{"compound": "IrCoAl2", "space_group": "No. 123", "system": "in the unit cell of IrRhAl2", "method": "vdW-DF", "net spin moment [μ_B/atom]": 0.07}
{"compound": "FeCo2Pt", "space_group": "No. 8", "system": "+1.5% uniaxial deformation along [001]", "method": "DFT (PBE)", "net spin moment [μ_B/atom]": 1.61}
{"compound": "ScGdO3", "space_group": "P3m1", "method": "r2SCAN meta-GGA", "remark": "doubtful: it includes the strain energy of another functional's geometry", "ΔHf [eV per atom]": -3.71}
{"compound": "InAg3O2", "space_group": "No. 67", "method": "DFT-LDA", "ΔHf [eV per atom]": -0.25}
{"compound": "ordered In0.625Al0.375N", "space_group": "No. 156", "system": "ε_biax = -0.8% in the (0001) plane", "method": "DFT (PBE)", "(0001) out-of-plane strain [%]": 0.475}
{"compound": "HgSO4", "space_group": "F-43m", "method": "DFT-LDA", "me* [m₀]": 0.47}
{"compound": "WMoS3Se", "space_group": "No. 156", "system": "under biaxial strain of -1.5% in the (0001) plane, other dimensions fixed", "method": "PBE+D3(BJ)", "elastic strain energy [meV per atom]": 7.264, "⟨σ∥⟩ (tension positive) [GPa]": -4.466}
{"compound": "ordered CdS0.125Te0.875", "space_group": "No. 47", "method": "PET-OMat-S (machine-learned potential)", "ΔHf [eV per atom]": -0.29}
{"compound": "SrZrC4", "space_group": "No. 12", "method": "DFT (PBEsol)", "density [g cm⁻³]": 4.580, "mean nearest-neighbour (NN) spacing [Å]": 1.690, "length of lattice vector a [Å]": 7.303, "cell parameter along the b axis [Å]": 3.561, "cell parameter along the c axis [Å]": 7.170, "angle β between the conventional lattice vectors a and c [deg]": 118.1}
{"compound": "α-MnS", "space_group": "No. 225", "method": "MACE-MPA-0 (machine-learned potential)", "remark": "not the ground state", "G_Hill [GPa]": 33.02, "VRH-averaged elastic modulus E [GPa]": 82.19, "elastic stiffness constant C11 [GPa]": 106.3, "elastic stiffness constant C12 [GPa]": 27.28, "elastic stiffness constant C44 [GPa]": 29.28, "ν_VRH": 0.245, "observed": "C11 = 143 GPa (NaCl structure), C12 = 74 GPa (NaCl structure), C44 = 52 GPa (NaCl structure)"}
{"compound": "Ga2Ge4O11", "space_group": "No. 2", "method": "MACE-MPA-0+D3(BJ) (machine-learned potential)", "remark": "without LO-TO splitting", "maximum zone-center phonon frequency (no LO-TO splitting) [1/cm]": 919}
{"compound": "HoEuReB2", "space_group": "No. 62", "method": "PBE+U", "mean atomic volume [Å³ per atom]": 19.5}